Simulation summary

| formula | space group | theory | result | experiment |
|---|---|---|---|---|
| V4FeRu5 | P4/mmm | r²SCAN | mean atoms-in-molecules (AIM) basin volume for V 9.2 Å3; mean atoms-in-molecules (AIM) basin volume for Fe 10.6 Å3; mean atoms-in-molecules (AIM) basin volume for Ru 17.3 Å3 | - |
| Ga4Sb3As | I-42m | GW (G0W0@r²SCAN) | theoretical energy gap 0.8 eV | GaAs0.25Sb0.75 (alloy, F-43m): band gap = 0.68 eV (polycrystal, 300 K, optical) |
| TlMnTiTe3 | P21/m | r²SCAN+rVV10 shifted to the HSE06 gap | refractive index in the long-wavelength limit 3.53; optical dielectric constant 12.4; index of refraction n for 589 nm light 3.63; double refraction at long wavelengths 0.360; 589 nm birefringence 0.312; direct absorption onset at α = 1 μm⁻¹ 1.25 eV | - |
| BaAg2ZnF8 | P-1 | r²SCAN | fluorine 2p occupation number per atom 5.7; centroid of the occupied F 2p PDOS (E_VBM = 0) -3.06 eV | - |
| ordered Ba0.5Ca0.5PtAs | P-3m1 | r²SCAN | ħω_p (intraband, unscreened) 4.72 eV; minimum principal-axis bare plasma energy ħω_p,min 1.76 eV; first (lowest) plasmon energy 3.26 eV; above-plasmon transparency window width 0.00 eV; −ε′/ε″ (633 nm) 0.78; solar absorptance at zero transmittance 50 % | - |
| SmIrGe2 | Immm | r²SCAN | ħω_p (intraband, unscreened) 3.17 eV; minimum principal-axis bare plasma energy ħω_p,min 2.20 eV; first (lowest) plasmon energy 17.14 eV; solar absorptance at zero transmittance 51 %; luminous transmittance T_lum for a 10 nm thin film 30 %; hyperbolic bandwidth 0.00 eV | - |
| Ag(C6H6N4)(PF6) | P-1 | r²SCAN+rVV10 | CBM effective mass 2.00 mₑ | - |
| Ti3Fe8Sn | R3m | r²SCAN | titanium 3d occupation number per atom 2.9; barycentre of the filled part of the Ti 3d band referenced to the Fermi energy -1.95 eV; iron 3d occupation number per atom 6.8; barycentre of the filled part of the Fe 3d band referenced to the Fermi energy -2.59 eV; tin 5s occupation number per atom 1.4; barycentre of the filled part of the Sn 5s band referenced to the Fermi energy -8.55 eV | - |
| ordered Ta0.5Nb1.5Ru | Cmmm | r²SCAN | real dielectric function ε1(633 nm) -4.8; imaginary permittivity ε″ at 633 nm 42 | - |
| PdPt2Cu6 | R-3m | r²SCAN | average Bader charge of Pd -0.26 e; average Bader charge of Pt -0.58 e; average Bader charge of Cu 0.24 e | - |
| BaIn4Ge2 | P42/mnm | r²SCAN | average Bader charge of Ba 1.29 e; average Bader charge of In 0.06 e; average Bader charge of Ge -0.76 e | - |
| YMg3Au2 | Pmc21 | r²SCAN | plasma frequency 4.14 eV; rms electron group velocity at EF 5.53 ×10⁵ m/s; figure of merit ρ0λ 17.1 ×10⁻¹⁶ Ω m²; smallest principal plasma frequency 3.41 eV; maximum Drude plasma frequency 4.84 eV; figure of merit ρλ along the optimal transport axis 12.6 ×10⁻¹⁶ Ω m² | - |